{"formula": "4H-SiC", "sg": "P63mc", "case": "B on Si's site next to vanadium (V, which isn't a vacancy) on Si's site, 4H polytype, charge -1, spin 1/2, on the hexagonal site of Si and the quasi-cubic site of Si, about C1 symmetry, nucleus: Si with 4 C at 1.87 to 1.90 Å, 3.2 Å from the atom with the most spin", "xc": "PBEsol on HSE06 geometries", "remark": "the isotropic part lacks core polarization", "isotropic part of the ²⁹Si hyperfine tensor [MHz]": -37.5, "anisotropic HF interaction constant b for ²⁹Si (defined by A∥ = a + 2b) [MHz]": -1.94}